We ran r²SCAN-D4//ωB97X-D3(BJ) on the bimolecular gas-phase abstraction step GeH3 + InF3 → GeH3F + InF2 and found that its enthalpy change of the reaction at 298 K is -107.3 kJ/mol. When the homogeneous gas reaction WOF4 + HCOOH → W(HCOO)(OH)F4 (addition route) is calculated with PW6B95-D3(BJ)//ωB97X-D3(BJ) (remark: not checked against measurements; a species has a lower isomer), the enthalpy change of the reaction at 298 K is 4.0 kJ/mol. When the bimolecular gas-phase exchange In(CH3)3 + SnCl4 → In(CH3)2Cl + Sn(CH3)Cl3 is calculated with CCSD(T)//ωB97X-D3(BJ) (remark: not checked against measurements), the enthalpy change of the reaction at 298 K is -94.8 kJ/mol. We ran PBE0-D3(BJ)//ωB97X-D3(BJ) on the reaction of Al(C2H5)2(NH2) with NH3 to form Al(C2H5)(NH2)2 and C2H6 in the gas phase and found that its enthalpy change of the reaction at 298 K is -94.1 kJ/mol. We ran r²SCAN-D4//ωB97X-D3(BJ) on the reaction of SiH2(OCH3)2 with H2 to form SiH3OCH3 and CH3OH in the gas phase and found that its enthalpy change of the reaction at 298 K is 109.6 kJ/mol. When the reaction of ScH2Br with H2 to form ScH3 and HBr in the gas phase is calculated with r²SCAN-D4//ωB97X-D3(BJ) (remark: the same calculation in ωB97M-V missed its lab check on transition metals' reaction enthalpies), the enthalpy change of the reaction at 298 K is 229.8 kJ/mol. We ran PBE0-D3(BJ)//ωB97X-D3(BJ) on the reaction of TiCl3I with HI to form TiCl2I2 and HCl in the gas phase (remark: the same calculation in ωB97M-V missed its lab check on transition metals' reaction enthalpies) and found that its enthalpy change of the reaction at 298 K is 7.4 kJ/mol. When the gas-phase abstraction Al(CH3CH(CH3)O)(CH3)2 + CF3 → Al(CH3C(CH3)O)(CH3)2 + CHF3 is calculated with r²SCAN-D4//ωB97X-D3(BJ), the enthalpy change of the reaction at 298 K is -57.6 kJ/mol. We ran ωB97M-V//ωB97X-D3(BJ) on the gas-phase abstraction TaCl5 + GeH3 → TaCl4 + GeH3Cl (remark: this method missed its lab check on transition metals' reaction enthalpies; strong spin-orbit coupling is left out) and found that its enthalpy change of the reaction at 298 K is -66.6 kJ/mol, its ΔG_r at 1 bar and 100 °C is -73.4 kJ/mol, its ΔG_r at 1 bar and 200 °C is -75.0 kJ/mol, its ΔG_r at 1 bar and 300 °C is -76.4 kJ/mol and its ΔG_r at 1 bar and 400 °C is -77.7 kJ/mol. We ran ωB97M-V//ωB97X-D3(BJ) on the gas-phase oxidative addition of H2O to IrH(PF3)3 to form IrH2(OH)(PF3)3 (remark: this method missed its lab check on transition metals' reaction enthalpies) and found that its enthalpy change of the reaction at 298 K is -22.9 kJ/mol, its ΔG_r at 1 bar and 100 °C is 37.6 kJ/mol, its ΔG_r at 1 bar and 200 °C is 54.0 kJ/mol, its ΔG_r at 1 bar and 300 °C is 70.2 kJ/mol and its ΔG_r at 1 bar and 400 °C is 86.3 kJ/mol. We ran PW6B95-D3(BJ)//ωB97X-D3(BJ) on the gas-phase protolysis Ru(Me-amd)2(CO)2 + N2H4 → Ru(Me-amd)(NH2NH)(CO)2 + HMe-amd (HMe-amd: N,N'-dimethylacetamidine, Me-amd: N,N'-dimethylacetamidinate) (remark: the same calculation in ωB97M-V missed its lab check on transition metals' reaction enthalpies) and found that its enthalpy change of the reaction at 298 K is 53.0 kJ/mol. When the gas-phase protolysis TaCp(CO)4 + CH3OH → Ta(CH3O)(CO)4 + CpH is calculated with ωB97M-V//ωB97X-D3(BJ) (remark: this method missed its lab check on transition metals' reaction enthalpies), the enthalpy change of the reaction at 298 K is 115.7 kJ/mol, the ΔG_r at 1 bar and 100 °C is 110.8 kJ/mol, the ΔG_r at 1 bar and 200 °C is 109.6 kJ/mol, the ΔG_r at 1 bar and 300 °C is 108.5 kJ/mol and the ΔG_r at 1 bar and 400 °C is 107.5 kJ/mol.